* Ba2AgP (R3m): PBEsol on HSE06 bands + SOC mean mobility of electrons over crystal directions at 300 K 111.4 cm² V⁻¹ s⁻¹, electron mobility (⊥ c, 300 K) 121.7 cm² V⁻¹ s⁻¹, 300 K electron mobility along the crystallographic c-axis 90.85 cm² V⁻¹ s⁻¹
* Ca1 Cd1 Se2 (R-3m): PBEsol on HSE06 bands + SOC mean mobility of electrons over crystal directions at 300 K 278.3 cm² V⁻¹ s⁻¹, electron mobility (⊥ c, 300 K) 272.3 cm² V⁻¹ s⁻¹, 300 K electron mobility along the crystallographic c-axis 290.2 cm² V⁻¹ s⁻¹, p-type carrier mobility at 300 K (orientational average) 26.96 cm² V⁻¹ s⁻¹, basal-plane hole mobility at 300 K 34.15 cm² V⁻¹ s⁻¹, hole mobility parallel to c at T = 300 K 12.59 cm² V⁻¹ s⁻¹
* LiZrRuSb (F-43m): PBEsol on HSE06 bands + SOC mean mobility of electrons over crystal directions at 300 K 59.53 cm² V⁻¹ s⁻¹, p-type carrier mobility at 300 K (orientational average) 88.52 cm² V⁻¹ s⁻¹
* 1T-hafnium(IV) sulfide: PBEsol on HSE06 bands + SOC mean mobility of electrons over crystal directions at 300 K 28.45 cm² V⁻¹ s⁻¹, electron mobility (⊥ c, 300 K) 36.74 cm² V⁻¹ s⁻¹, 300 K electron mobility along the crystallographic c-axis 11.86 cm² V⁻¹ s⁻¹, p-type carrier mobility at 300 K (orientational average) 21.65 cm² V⁻¹ s⁻¹, basal-plane hole mobility at 300 K 9.141 cm² V⁻¹ s⁻¹, hole mobility parallel to c at T = 300 K 46.67 cm² V⁻¹ s⁻¹
* AlN (Fm-3m), +1% biaxial strain in the (001) plane: PBEsol on HSE06 bands + SOC mean mobility of electrons over crystal directions at 300 K 771.9 cm² V⁻¹ s⁻¹, 300 K electron mobility averaged within the strain plane 859.9 cm² V⁻¹ s⁻¹, electron drift mobility at 300 K, perpendicular to the strain plane 595.9 cm² V⁻¹ s⁻¹, p-type carrier mobility at 300 K (orientational average) 99.23 cm² V⁻¹ s⁻¹, average hole drift mobility in the plane of strain at 300 K 100.4 cm² V⁻¹ s⁻¹, hole mobility μ⊥ at 300 K (perpendicular to the strain plane) 96.94 cm² V⁻¹ s⁻¹; vs experimental value: unstrained AlN (P63mc): electron mobility 426 cm²/(V s), hole mobility 14 cm²/(V s) (298 K)
* InTe (R3m), -1.5% biaxial strain in the (0001) plane: PBEsol on HSE06 bands + SOC mean mobility of electrons over crystal directions at 300 K 207.7 cm² V⁻¹ s⁻¹, 300 K electron mobility averaged within the strain plane 184.0 cm² V⁻¹ s⁻¹, electron drift mobility at 300 K, perpendicular to the strain plane 255.1 cm² V⁻¹ s⁻¹, p-type carrier mobility at 300 K (orientational average) 259.8 cm² V⁻¹ s⁻¹, average hole drift mobility in the plane of strain at 300 K 111.8 cm² V⁻¹ s⁻¹, hole mobility μ⊥ at 300 K (perpendicular to the strain plane) 555.9 cm² V⁻¹ s⁻¹; vs experimental value: unstrained InTe (I4/mcm): hole mobility 150 cm²/(V s)
* Na5 P1 S1 (P4/mmm): PBEsol on HSE06 bands + SOC mean mobility of electrons over crystal directions at 300 K 188.2 cm² V⁻¹ s⁻¹, electron mobility (⊥ c, 300 K) 192.6 cm² V⁻¹ s⁻¹, 300 K electron mobility along the crystallographic c-axis 179.3 cm² V⁻¹ s⁻¹
* ordered Ge0.25Si0.75 (R3m), -1.6% (0001) biaxial strain: PBEsol on HSE06 bands + SOC mean mobility of electrons over crystal directions at 300 K 678.1 cm² V⁻¹ s⁻¹, 300 K electron mobility averaged within the strain plane 565.6 cm² V⁻¹ s⁻¹, electron drift mobility at 300 K, perpendicular to the strain plane 903.3 cm² V⁻¹ s⁻¹